Calculated properties

We ran a mean-field microkinetic model on RPBE//rev-vdW-DF2 (worse than guessing on published processes) on thermal ALD of molybdenum films on Mo(110) from Mo(CO)6, with (CH3)3CNH2 as the second reactant (doses: 10 Pa for 2 s then 100 Pa for 10 s, with 5 s purges) (remark: this model missed its lab check; the model has no sink for the precursor's carbon, so any that stays limits growth; saturation is unsure, as dense layers rebuild the surface; unlimited, CVD-like growth from an endless supply of gas, with solid Mo2C favoured) and found that its net areal density of Mo atoms added per cycle at 200 °C is 19000 atoms/nm², its net areal density of Mo atoms added per cycle at 300 °C is 2500 atoms/nm² and its net areal density of Mo atoms added per cycle at 400 °C is 650 atoms/nm².